Relaxed structures from a DFT study of the gas-phase ligand exchange Nb((CH3)3CN)(N(CH3)2)3 + Zn(C2H5)2 → Nb((CH3)3CN)(N(CH3)2)2(C2H5) + Zn(N(CH3)2)(C2H5)

They can include metastable forms and fragments. Learned potentials proposed many of the starting structures.

A free molecule (10 C, 26 H, 3 N and 1 Nb atoms, singlet), relaxed in ωB97X-D3(BJ):
40
pbc="F F F"
Nb -0.356 0.177 0.625
C 1.059 1.348 1.808
H 1.187 2.339 1.337
H 0.562 1.543 2.782
C 2.42 0.679 2.036
H 3.083 1.271 2.693
H 2.952 0.531 1.082
H 2.31 -0.317 2.497
C 0.19 0.691 -3.278
H -0.818 0.255 -3.356
H 0.091 1.748 -2.987
H 0.667 0.647 -4.271
C 1.024 -0.072 -2.237
C 1.146 -1.548 -2.642
H 0.15 -2.014 -2.699
H 1.635 -1.647 -3.625
H 1.745 -2.099 -1.9
C 2.419 0.558 -2.114
H 2.95 0.531 -3.08
H 3.018 0.012 -1.37
H 2.336 1.606 -1.786
N 0.363 0.009 -0.956
C -0.159 -2.934 0.923
H 0.2 -2.845 -0.111
H 0.625 -3.436 1.522
H -1.05 -3.593 0.926
N -0.469 -1.623 1.456
C -0.961 -1.68 2.822
H -1.141 -0.666 3.221
H -0.222 -2.154 3.495
H -1.909 -2.246 2.904
C -2.647 1.833 -0.715
H -2.019 1.669 -1.601
H -2.79 2.923 -0.587
H -3.643 1.389 -0.908
N -2.022 1.247 0.454
C -2.819 1.428 1.655
H -3.815 0.952 1.57
H -2.972 2.5 1.88
H -2.317 0.987 2.534

The reactants' complex (14 C, 37 H, 4 N, 1 Nb and 1 Zn atoms, singlet), relaxed in ωB97X-D3(BJ):
57
pbc="F F F"
Nb -0.562 0.796 0.413
C -0.368 1.232 -3.515
H -0.084 1.636 -4.5
H -1.462 1.296 -3.414
H -0.073 0.173 -3.477
C 0.321 2.022 -2.393
C 1.846 1.897 -2.518
H 2.152 0.841 -2.494
H 2.345 2.425 -1.691
H 2.192 2.334 -3.469
C -0.09 3.5 -2.465
H -1.181 3.603 -2.36
H 0.208 3.937 -3.432
H 0.396 4.075 -1.662
N -0.093 1.483 -1.113
C -2.64 -1.216 1.144
H -3.637 -0.742 1.074
H -2.203 -0.958 2.121
H -2.773 -2.311 1.15
N -1.765 -0.799 0.053
C -2.288 -1.217 -1.242
H -1.604 -0.911 -2.04
H -2.398 -2.316 -1.286
H -3.281 -0.77 -1.435
C 1.033 -0.117 2.747
H -0.008 -0.205 3.096
H 1.545 -1.039 3.071
H 1.496 0.744 3.263
N 1.088 0.033 1.297
C 2.462 0.088 0.816
H 2.477 0.154 -0.277
H 2.997 0.962 1.233
H 3.018 -0.82 1.113
C -1.649 3.641 1.049
H -2.727 3.891 1.043
H -1.246 3.822 0.047
H -1.152 4.332 1.757
N -1.436 2.256 1.435
C -1.965 1.99 2.763
H -1.469 2.614 3.53
H -3.052 2.191 2.812
H -1.819 0.938 3.055
Zn 0.251 -2.099 0.339
C -0.098 -3.204 1.962
H -0.495 -2.608 2.804
H -0.902 -3.926 1.722
C 1.141 -3.985 2.429
H 1.528 -4.643 1.632
H 1.975 -3.314 2.703
H 0.95 -4.627 3.31
C 1.019 -2.054 -1.504
H 1.07 -1.017 -1.878
H 0.306 -2.567 -2.178
C 2.396 -2.722 -1.639
H 2.783 -2.719 -2.676
H 3.159 -2.226 -1.015
H 2.368 -3.776 -1.313
